Simulation summary

decomposition of adsorbed CNCO to adsorbed CN and adsorbed CO on the Ru(101̄5) surface; harmonic transition-state theory on RPBE//rev-vdW-DF2 (remark: no saddle was found on the path); lg(k_fwd/s⁻¹) at 200 °C 13.0; lg(k_fwd/s⁻¹) at 300 °C 13.1; lg(k_fwd/s⁻¹) at 400 °C 13.1; log10 kb (s⁻¹ per site, unit coverages) at 300 °C 2.3